DFT results

With GGA-PBEsol, we obtain for LaGaOSe<sub>2</sub> [Pca2<sub>1</sub>, No. 29] an average volume per atom of 21 Å^3/atom.

With PET-OMAD-S+D3(BJ) (machine-learned potential), we obtain for Zn<sub>3</sub>InAlS<sub>6</sub> [R3m, No. 160] (on the lattice of Zn3GaAlS6) (remark: without LO-TO splitting) an ω<sub>max</sub>(Γ) of 451 cm⁻¹.

Calculations on CoCu<sub>2</sub>In<sub>2</sub> [P3m1, No. 156] (at 4 GPa) with r²SCAN (remark: doubtful) yield a lowest ω<sub>opt</sub>(Γ) (< 0 if imaginary) of 50.02 cm⁻¹.

Calculations on YbNi4Zn [F-43m] with HSE yield a highest spin magnetic moment among all atomic sites of 0.525 μB.

With HLE17, we obtain for PbSi<sub>4</sub>C<sub>3</sub>Ge<sub>2</sub> [Cm, No. 8] a calculated band-gap energy of 0.0 eV.

With r²SCAN+rVV10, we obtain for PdNiAs [P-62m] a calculated band-gap energy of 0.0 eV.

With LDA, we obtain for InGa<sub>2</sub>AlSbP<sub>3</sub> [Pm, No. 6] (remark: doubtful: it includes the strain energy of another functional's geometry) a ΔE<sub>mix</sub> vs. Pm Ga<sub>3</sub>AlSbP<sub>3</sub> and Pm In<sub>3</sub>AlSbP<sub>3</sub> of -7.474 meV per atom.

Calculations on In<sub>2</sub>GeBi<sub>2</sub> [C2/m, No. 12] with GGA-PBEsol (remark: doubtful) yield an average DOS within approximately ±0.2 eV of the Fermi level of 0.363 states/eV per atom.

With mBEEF, we obtain for TiAl2 [Cmmm] (+2.25% shear strain between [100] and [001]) an average DOS within approximately ±0.2 eV of the Fermi level of 0.400 states/eV per atom, an energy relative to the unstrained structure of 2.241 meV per atom and a shear stress σ<sub>s</sub> of 2.071 GPa.

With EAM (force field), we obtain for L12 Pd<sub>3</sub>Cu a lowest ω<sub>opt</sub>(Γ) (< 0 if imaginary) of 134.4 cm⁻¹.

Calculations on Fr2Li3Cl5 [C2/m] with GGA-PBEsol yield a harmonic average of the effective mass of holes over crystal directions of 1.622 m_e, a Voigt–Reuss–Hill shear modulus of 9.59 GPa, an E<sub>VRH</sub> of 24.72 GPa, a Poisson's ratio ν<sub>H</sub> in the Hill approximation of 0.289 and a v<sub>L</sub> (polycrystal) of 2.841 km s⁻¹.

Calculations on PdAs<sub>2</sub> [C2/c, No. 15] with GGA-PBEsol yield a Debye temperature from elastic wave velocities of 300.1 K.

With MGGAC, we obtain for CaClI [C2/m, No. 12] (-3% uniaxial strain along [001]) a calculated band-gap energy of 5.2 eV.

With LDA, we obtain for WRh<sub>3</sub> [Pm-3m, No. 221] an average DOS within approximately ±0.2 eV of the Fermi level of 0.729 states/eV per atom, an average Fermi velocity of 3.956 10⁵ m/s, a Voigt–Reuss–Hill shear modulus of 182.5 GPa, an E<sub>VRH</sub> of 463.9 GPa, an elastic stiffness c11 of 527.3 GPa and an elastic stiffness c12 of 243.2 GPa.

Calculations on TaPd<sub>2</sub>Ni [P4/mmm, No. 123] (-3.6% biaxial strain in the (001) plane, other dimensions held) with PET-OMat-S (machine-learned potential) yield an energy relative to the unstrained structure of 57.66 meV per atom and an average in-plane normal stress (+ tensile, − compressive) of -19.27 GPa.

Calculations on AuBO2 [Cc] with MACE-MPA-0 (machine-learned potential) (remark: without LO-TO splitting) yield an ω<sub>max</sub>(Γ) of 1269 cm⁻¹.